formula, system, theory, remark, O 1s core-level shift (CLS) from the mean O binding energy in the pristine film [eV]
reduced-density amorphous InGaZnO4 (ρ = 5.53 g cm⁻³), "O atom (of a hydroxyl; neighbours In at 2.13 Å (which has 5 O), In at 2.16 Å (6 O); H at 0.982 Å; 0.98 Å from the defect) at interstitial H (charge -1; as a hydroxyl; nearest metals Zn at 2.3 Å, In at 2.5 Å, In at 2.6 Å, In at 3.0 Å and Ga at 3.5 Å)", LAK ΔSCF on r2SCAN geometries, "a learned potential made the glass; metals trap two of the electrons, and in HSE06 such forms are almost never as stable as charge +1; includes a lasting rearrangement of the glass; without the cell's charged background, about 0.2 eV higher per unit of positive charge", 0.60